crystal & symmetry & case & functional & result \\
\hline
SnNS & P21/c & - & HSE06 with spin–orbit coupling & intrinsic σ/τ at 900 K 0.00015 ×10¹⁸ per Ω m s \\
InMnY3S7 & P63 & at 300 kelvin & r2SCAN & frequency below which phonons contribute 50% of κ_L in 100 nm grains 42 cm⁻¹; frequency below which phonons contribute 90% of κ_L in 100 nm grains 130 cm⁻¹ \\
MnBaO2Se & Cmcm & - & r2SCAN & r.m.s. amplitude of vibration of barium parallel to the a axis at 298 K 0.083 Å; b-axis RMS displacement of Ba at 298 K 0.121 Å; root mean square atomic displacement (Ba, ∥ c, 298 K) 0.112 Å; r.m.s. amplitude of vibration of manganese parallel to the a axis at 298 K 0.075 Å; b-axis RMS displacement of Mn at 298 K 0.108 Å; root mean square atomic displacement (Mn, ∥ c, 298 K) 0.076 Å \\
CrN2 & P-6m2 & at 300 K & r2SCAN & median mean free path of heat carriers 170 nm; median group velocity v_g of the heat carriers 6.2 km s⁻¹; median lifetime of heat-carrying phonons 24 ps \\